Computed values

When BaSr2RuSb2O6 (P3m1) is calculated with OFR2 (remark: doubtful: it includes the strain energy of another functional's geometry), the Ba3RuSb2O6–Sr3RuSb2O6 mixing energy (P-3m1 endmembers as reference) is 1.537 meV per atom.
We ran PBEsol on Ba2SrRuSb2O6 (P-3m1) (remark: doubtful: the cell and its end members may not have kept one structure) and found that its Ba3RuSb2O6–Sr3RuSb2O6 mixing energy (P-3m1 endmembers as reference) is -5.630 meV per atom.